First-principles data

[HSE] hexagonal lanthanum sesquioxide, Zr_La defect: transition level above valence band (+1/-1) = 4.78 eV, transition level below conduction band (+1/-1) = 0.52 eV
[r²SCAN+rVV10] C12H10O2PbS2 [P21/c], (1 0 1)-oriented surface, H-terminated, with half a layer of H4C2O2, 2 C and H beneath: outer atoms move out from slab middle (H) = 0.32 Å
[DD-RSH-CAM] strontium dihydroxide [Pnma], Cl_O defect: transition level above valence band (+1/-1) = 6.24 eV, transition level below conduction band (+1/-1) = 2.31 eV
[r²SCAN] Ni2In3 [P-3m1], (10-10) surface, ending in In over NiIn and, on the other side, ending in NiIn over NiIn: mean surface energy = 1.20 J/m², mean tensile surface stress averaged over directions = 1.5 N/m
[r²SCAN] Co7Ni3 [Amm2], (1 1 5)-oriented surface, Co7Ni3-terminated, with Co7Ni3 beneath: work function = 5.00 eV
[HSE] CuBeGaSe3 [Cm], (0 1 0)-oriented surface, CuBeGaSe3-terminated, with CuBeGaSe3 beneath, from the bulk band edges: electron affinity = 3.58 eV
[r²SCAN] TiTaMoGa [P4mm], (1 0 0)-oriented surface, MoGa-terminated, with TiTa beneath and, on the other side, TiTa-terminated, with MoGa beneath: mean surface energy = 2.81 J/m², mean tensile surface stress averaged over directions = 1.6 N/m
[r²SCAN] Nb3S5 [P1], (1 0 0)-oriented surface, S-terminated, with S, Nb and S beneath: work function = 5.14 eV
[HSE] BaCo(SeO3)2 [Pnma], (1 0 1)-oriented surface, Co-terminated, with O, 2 O and Se beneath, from the bulk band edges: electron affinity = 2.29 eV
[r²SCAN] ScPd2Ga [Fm-3m], (100) surface, ending in 2 Pd over ScGa: work function = 4.66 eV
[r²SCAN+rVV10] ZnS2O6Cl2 [P-3]: volume = 17.9 Å³/atom
[r²SCAN with HSE06 band edges] calcium carbodiimide [R-3m], La_Ca defect (remark: further charges may be stable): transition level above valence band (+1/-1) = 3.86 eV, transition level below conduction band (+1/-1) = 0.96 eV
[r²SCAN with HSE06 band edges] BiZn2VO6 [P-1], V on Zn's site, site 2i at 0.28 0.39 0.67: transition level above valence band (+3/+2) = 1.78 eV, transition level below conduction band (+3/+2) = 2.27 eV, transition level above valence band (+2/+1) = 2.31 eV, transition level below conduction band (+2/+1) = 1.73 eV, transition level above valence band (+1/0) = 3.09 eV, transition level below conduction band (+1/0) = 0.95 eV
[r²SCAN with HSE06 band edges] Ga2SiS [I-42d], Sn_Ga defect, defect formation energy minimized over growth conditions: formation energy with Fermi level at valence band top (charge +1) = 0.03 eV, formation energy with Fermi level at valence band top (charge -1) = 3.11 eV
[r²SCAN] rubidium auride [Pm-3m], (1 0 0)-oriented surface, terminated by half a layer of Au, with Rb beneath: tensile surface stress averaged over directions = -0.4 N/m
[r²SCAN+rVV10] luzonite-type In0.25Ga0.75As, (2 1 0)-oriented surface, terminated by half a layer of Ga, with As, Ga (out of InGa) and As beneath, from the bulk band edges: electron affinity = 4.25 eV
[r²SCAN with HSE06 band edges] monoclinic bismuth scandium oxide, N_O defect, Wyckoff position 8f (0.16, 0.46, 0.37): zero phonon line (electron capture at charge 0) = 2.50 eV, relaxation energy (electron capture at charge 0) = 0.83 eV, mean phonon energy (electron capture at charge 0) = 46 meV, lower bound on the Huang Rhys factor (electron capture at charge 0) = 18.0, classical barrier to nonradiative capture (electron capture at charge 0) = 0.84 eV, emission peak if radiative (electron capture at charge 0) = 1.67 eV
[r²SCAN with HSE06 band edges] BaSr4Au2O8 [I4/mmm], La on Sr's site (remark: further charges may be stable): unpaired electrons (charge +1) = 0.00, unpaired electrons (charge 0) = 1
[r²SCAN] Mo0.25W0.75B [I41/amd], disordered solid solution: mixing energy = -5.0 meV/atom, interaction parameter = -0.054 eV per shared site, density = 13.89 g/cm³, volume above Vegard's law = 0.0 %
[HSE] sinoite (disilicon dinitride oxide), C_N-v_O: transition level above valence band (+2/+1) = 0.58 eV, transition level below conduction band (+2/+1) = 6.03 eV, transition level above valence band (+1/0) = 1.90 eV, transition level below conduction band (+1/0) = 4.71 eV, transition level above valence band (0/-1) = 2.68 eV, transition level below conduction band (0/-1) = 3.93 eV
[HSE] calcium aluminum silicon nitride [P21], (0 0 1)-oriented surface, terminated by 2 N, with AlSi beneath, from the bulk band edges: ionization potential = 7.69 eV
[r²SCAN] Nb3MoO8 [Cm], (100) surface, ending in O over Nb and, on the other side, ending in O over NbO: mean surface energy = 0.96 J/m², mean tensile surface stress averaged over directions = 0.4 N/m
[r²SCAN+rVV10 with HSE06 band edges] stannite Ag2CdGeSe4 [I-42m], Ag on Cd's site, in the growth that favours it most: formation energy with Fermi level at valence band top (charge 0) = 0.60 eV, formation energy with Fermi level at valence band top (charge -1) = 0.65 eV
[r²SCAN] Sr2LaPt [P4/nmm], (1 0 1)-oriented surface, SrLa-terminated, with Pt beneath: tensile surface stress averaged over directions = 0.1 N/m